With HSE06 on r2SCAN+rVV10 geometries, we obtain for rock salt-type Al0.83Sc0.17N:Gd (2.08% of cations) (0 GPa, Al39Sc8GdN48 quasirandom supercell, single configuration) (remark: not checked against measurements; 4f levels left out) an E_VBM − E_VBM(wurtzite), aligned at the anions of 1.37 eV and a ΔEc relative to wurtzite (anion-aligned) of -0.66 eV.
With HSE06 on r2SCAN+rVV10 geometries, we obtain for B1-phase Al0.67Sc0.33N with Si occupying 12.5% of the cation sites and 4.17% of the cation sites vacant for charge compensation (0 GPa, Al24Sc16Si6N48 quasirandom supercell, single configuration) (remark: not checked against measurements) an E_VBM − E_VBM(wurtzite), aligned at the anions of 0.06 eV and a ΔEc relative to wurtzite (anion-aligned) of -0.94 eV.
With HSE06 on r2SCAN+rVV10 geometries, we obtain for rock salt-type AlN:In (8.33% of cations) (0 GPa, Al44In4N48 quasirandom supercell, single configuration) (remark: not checked against measurements) an E_VBM − E_VBM(wurtzite), aligned at the anions of 0.65 eV and a ΔEc relative to wurtzite (anion-aligned) of 1.38 eV.
Calculations on sphalerite-type GaN with Dy occupying 16.7% of the cation sublattice (0 GPa, Ga40Dy8N48 quasirandom supercell, single configuration) with HSE06 on r2SCAN+rVV10 geometries (remark: not checked against measurements; 4f levels left out) yield an E_VBM − E_VBM(wurtzite), aligned at the anions of -0.04 eV and a ΔEc relative to wurtzite (anion-aligned) of -0.13 eV.